PBEsol on HSE06 geometries run on diamond cubic elemental silicon, Re_Si defect, 0 charge state, electron spin 1/2, approximately tetragonal (D_2d) center (remark: another electronic state than HSE06's; not a gapped ground state in this method) finished: total spin-up minus spin-down population of the Re atoms = 0.02 electrons, total spin-up minus spin-down population of the Si atoms = 0.98 electrons